At the hybrid DFT (HSE06) level, AgCd2GaTe4 in I-42m shows an energy of formation of -0.5 eV/atom.
At the DFT (r2SCAN) level, SrTiCl6 in R-3m shows an energy of formation of -2.1 eV/atom.
At the DFT (r2SCAN) level, YCoNiB2 in I-4m2, no. 119 shows an energy of formation of -0.5 eV/atom.
According to DFT (r2SCAN), Sr2AsBr in R-3m, no. 166 has an energy of formation of -1.9 eV/atom.